{"compound": "alpha-quartz SiO2", "system": "P–H defect pair (P_Si–H_i), charge 0, C1 symmetry, local vibrational mode: the 5th highest of 6, mainly a stretch of O-P, in a phonon gap", "method": "DFT (r2SCAN)", "remark": "its lab check passed, but had no case like this", "vibrational frequency in the harmonic approximation [cm^-1]": 957}
{"compound": "gaseous CuO", "system": "name: copper monoxide", "method": "binary-encounter-Bethe (BEB) theory on Hartree-Fock orbitals with an ωB97M-V threshold", "remark": "not checked against measurements; Hartree-Fock's electronic state may differ from DFT's", "electron-impact TICS at 70 eV [Å²]": 4.44, "electron-impact TICS at 100 eV [Å²]": 4.72, "electron-impact TICS at 200 eV [Å²]": 4.49, "electron-impact TICS at 500 eV [Å²]": 3.21, "electron-impact TICS at 1000 eV [Å²]": 2.14}
{"compound": "the reaction Zn(C2H5)F* → Zn(C2H5)* + F* on Ru(0001)", "method": "harmonic transition-state theory on r2SCAN+rVV10//rev-vdW-DF2", "remark": "the same calculation in rev-vdW-DF2 missed its lab check on barriers", "base-10 logarithm of the forward reaction rate constant in s⁻¹ at 200 °C": 11.4, "base-10 logarithm of the forward reaction rate constant in s⁻¹ at 300 °C": 11.7, "base-10 logarithm of the forward reaction rate constant in s⁻¹ at 400 °C": 11.9, "log10(k_rev/s⁻¹) at 300 °C, per site at unit coverages": 11.5, "log10 of the reactive sticking coefficient at 300 °C": 0.0}
{"compound": "bare W(110) slab", "system": "reaction MoO2Cl2 → MoOCl2* + O* at a full inhibitor layer of acetylacetone (enol) (bound by Hacac → C5H7O2* + ½ H2; 2.7 per nm²), 1.48 nm² surface unit cell", "method": "r2SCAN+rVV10", "remark": "not checked against measurements; from a constrained structure, not a true saddle; the top may be a constrained point on the way into the layer", "ΔE‡ relative to the separated reactants [eV]": -0.27, "change in transition-state energy due to the inhibitor (inhibited − uninhibited, most favorable site on each) [eV]": 4.75}
{"compound": "a-InGaZnO (In:Ga:Zn = 1:1:2)", "system": "In atom (bonded to 5 O; 3.93 Å from the defect) at an O vacancy (charge 0; the missing O was bonded to 1 In, 1 Ga and 2 Zn; nearest metals Zn at 1.8 Å, Ga at 2.1 Å, In at 2.5 Å, Zn at 2.6 Å and Zn at 2.9 Å)", "method": "DFT (r2SCAN)", "remark": "not checked against measurements; a learned potential made the glass; with the core hole its sign may differ", "initial-state In 1s binding energy relative to the average for indium in the defect-free film [eV]": 0.12, "initial-state chemical shift of the In 1s XPS binding energy from the same atom's defect-free value [eV]": -0.04}
{"compound": "single Zr atom on freestanding pristine monolayer 1H-MoS2", "method": "HSE06+rVV10 on r2SCAN+rVV10 geometries", "remark": "the same calculation in r2SCAN+rVV10 missed its lab check", "energy of the transition state for crossing the sheet, with the free atom as zero [eV]": -1.19}
{"compound": "β-Si3N4", "system": "Ge–vacancy defect pair (Ge_Si–V_N), charge -3, on the N site with 3 Si at 1.73 to 1.74 Å, atom: Ge with 2 N at 2.23 to 2.24 Å and 2 Si at 2.36 Å, part of the defect", "method": "HSE06 ΔSCF on r2SCAN geometries", "remark": "such values missed their lab check", "Ge 2p BE shift referenced to the germanium-on-silicon defect with charge 0 [eV]": -4.19}
{"compound": "the (433) twin boundary in C11b MoSi2", "method": "DFT-PBEsol", "remark": "not checked against measurements", "grain boundary formation energy [J/m2]": 1.787}
{"compound": "rock-salt AlN doped with 8.33 at.% Lu (cation basis)", "system": "relaxed lattice parameters and positions (zero stress), one Al44Lu4N48 SQS, no configurational averaging", "method": "r2SCAN+rVV10", "remark": "this method missed its lab check", "ΔE vs. wurtzite (B4) [meV per formula unit]": 307.5}
{"compound": "bare Ir(111)", "system": "C atom (bonded to H, 2 C and Zr; one of 5 alike) of intact adsorbed ZrCp(NMe2)3, coverage 0.98 per nm²", "method": "r2SCAN+rVV10", "remark": "at best metastable, as a reacted form is lower", "internuclear distance of the carbon-hydrogen bond [Å]": 1.08, "minimum C–C bond length [Å]": 1.40, "longest C–C bond length [Å]": 1.42, "internuclear distance of the carbon-zirconium bond [Å]": 2.65, "vertical offset Δz from the highest non-H atom of the pre-adsorption surface [Å]": 5.2}
{"compound": "hydroxylated (001) surface of anatase TiO2, bearing 4.7 terminal OH groups per square nanometre", "system": "reaction O-Ti(NMe2)3* + H2O → O-Ti(NMe2)2(OH)* + HNMe2 (co-reactant's ligand exchange; following O-H* + Ti(NMe2)4 → O-Ti(NMe2)3* + HNMe2; the grafted Ti is bonded to one O of the surface), surface cell area 1.28 nm²", "method": "RPBE//r2SCAN+rVV10", "remark": "r2SCAN+rVV10 missed its lab check on barriers; a barrierless path may exist; a higher saddle may lie on the way; a lower path may exist", "activation barrier from the adsorbed state [eV]": 1.16, "ΔETS with reactants at infinite separation as reference [eV]": 0.88, "reverse activation energy from the adsorbed products [eV]": 0.82}
{"compound": "polar orthorhombic (Pca21) HfO2 with Se on 6.25% of the anion sites", "system": "stress-free, Hf32O60Se4 cell, lowest unconstrained path found for polarization reversal in 32 formula units", "method": "r2SCAN+rVV10", "remark": "not checked against measurements; the path passes a structure below both polar states", "polarisation switching barrier [meV per formula unit]": 5.1}
{"compound": "InGaZnO4 with an amorphous structure", "system": "Ga atom (bonded to 4 O; 3.77 Å from the defect) at an O vacancy holding one H (charge -1; as H on metal; the missing O was bonded to 3 In and 1 Zn; nearest metals Zn at 1.6 Å, In at 1.9 Å, In at 2.4 Å, In at 2.4 Å and Ga at 3.5 Å)", "method": "DFT (r2SCAN)", "remark": "such values missed their lab check; a learned potential made the glass; metals trap two of the electrons, and in HSE06 such forms are almost never as stable as charge +1", "⁷¹Ga C_Q [MHz]": 10.2, "η (EFG)": 0.69}
{"compound": "zinc-blende Ge0.5Si0.5", "space_group": "F-43m", "system": "Pd substituting for Si, ordered model, charge q = 0", "method": "r2SCAN + T-matrix and Boltzmann transport", "remark": "this method missed its lab check; may not be converged in the phonon mesh; rough, as its electronic state depends on the k-points; the real, disordered material conducts heat much less well; rough, as an atom is too loosely held to be harmonic", "lattice thermal conductivity at 300 K for a defect concentration of 1 × 10¹⁷ cm⁻³ [W m⁻¹ K⁻¹]": 122, "lattice thermal conductivity at 300 K for a defect concentration of 1 × 10¹⁸ cm⁻³ [W m⁻¹ K⁻¹]": 105, "lattice thermal conductivity at 300 K for a defect concentration of 1 × 10¹⁹ cm⁻³ [W m⁻¹ K⁻¹]": 61.2, "κL at 300 K with 1 × 10²⁰ defects/cm³ [W m⁻¹ K⁻¹]": 18.3, "κL at 300 K with 1 × 10²¹ defects/cm³ [W m⁻¹ K⁻¹]": 3.29}
{"compound": "Br-atom loss on electron ionization of gaseous GaBr2I (products: GaBrI⁺ + Br + 2 e⁻)", "method": "PBE0-D3(BJ)//ωB97X-D3(BJ)", "remark": "not checked against measurements", "thermochemical threshold Eth(0 K) [eV]": 11.04}
{"compound": "OH on acac-precovered Rh(111) (1.9 acac/nm²)", "system": "1.57 nm² cell, acac: acetylacetonate", "method": "optB88-vdW//rev-vdW-DF2", "remark": "the same calculation in rev-vdW-DF2 missed its lab check on clean surfaces; the clean surface's cell may differ in width", "shift in adsorption energy vs. the clean surface (positive if weaker) [eV]": -0.16}